| formula | space group | system | theory | calculated band gap [eV] |
|---|---|---|---|---|
| ZnAl2SnN4 | I-42m | - | DD-RSH-CAM | 3.43 |
| RaPdO3 | P63mc | - | HSE06 hybrid DFT | 3.17 |
| Rb2InBiBr4Cl2 | P1, no. 1 | - | r²SCAN+SOC | 1.11 |
| LaAgZn2 | F-43m, no. 216 | same cell size and shape as ScAgZn2 | HSE06 hybrid DFT | 0.00 |
| TiSe | P6_3/mmc, no. 194 | uniaxial strain ∥ [0001]: +0.5% | PBEsol+D3(BJ) | 0.00 |
| YHOSe | P2_1/m, no. 11 | - | HISS | 3.47 |
| Mg2Zn5STe6 | R3m, no. 160 | - | r2SCAN meta-GGA | 1.18 |
| SrTiSi2O7 | Cmcm, no. 63 | - | r²SCAN+D3(BJ)-ATM | 4.27 |